First-principles data

According to HSE, YPt2B2C (I4/mmm) (remark: doubtful: it includes the strain energy of another functional's geometry) has a formation energy from the elements of -0.73 eV/atom.

According to r²SCAN, InGaZnO4 (R3m, #160) (uniaxial [0001] strain of +1%) has a mean atomic volume of 11.7 A^3/atom.

According to HSE, chalcopyrite AgInTe2 (at a pressure of 2 GPa) has a calculated lowest direct bandgap of 1.086 eV. When AgInTe2 (I-42d) at ambient pressure is measured, the smallest direct gap is 1.12 eV (300 K, absorption).

At the r²SCAN level, LaScRhSi2 (I-4m2) shows a cell parameter a of 4.198 Å, a length of lattice vector c of 11.11 Å, a mass per unit volume of 5.817 g/cm^3 and an average nearest-neighbour interatomic distance of 2.661 Å.

According to SevenNet-l3i5+D3(BJ) (machine-learned potential), Ba2LuPO6 (Fm-3m) has a mean atomic volume of 12.8 A^3/atom.

According to GGA-PBEsol, Ba2MgCd3Ge4 (C222, #21) has a B_0 of 52 GPa.

At the HSE12s level, CaCdCu4O6 (Pmm2, #25) (-3% isotropic strain within the (100) plane) shows a calculated energy band gap of 0.00 eV.

According to HSE, CsBaSb (P4/nmm, #129) has a calculated energy band gap of 1.50 eV.

According to r²SCAN, BeCd6SeTe6 (R3m, #160) has a reciprocal of the direction-averaged inverse hole effective mass of 0.295 m_e.

According to HSE12s, Au2CdGeTe4 (I-42m) has a calculated energy band gap of 0.00 eV.

At the GGA-PBEsol level, HfAuCuZn (F-43m, #216) (remark: without LO-TO splitting) shows a highest Γ-point phonon frequency of 155 cm⁻¹.

According to optB86b-vdW, YNiHgGe2 (I-4m2, #119) has an average DOS within approximately ±0.2 eV of the Fermi level of 0.276 states/eV per atom.

At the TM level, LiLa2AuO2Se2 (P-4m2, #115) (+1.6% isotropic strain within the (001) plane) shows a mean atomic volume of 19.1 A^3/atom.

According to r2SCAN+rVV10, Ga3AlPAs3 (R3m, #160) (+2.4% (11-20) biaxial strain, out-of-plane dimension fixed) has a strain-induced change in total energy of 14.59 meV per atom and a mean in-plane stress (negative in compression) of 4.210 GPa.

At the r²SCAN level, AgAlSTe (I212121) shows a reciprocal of the direction-averaged inverse hole effective mass of 0.539 m_e.

According to HSE, ordered Mg0.5Zn0.5O (P-6m2, #187) (uniaxial [1-100] strain of +1.6%) has a calculated energy band gap of 2.92 eV. In the lab, Mg0.5Zn0.5O (alloy) shows a band gap of 4.5 eV (film).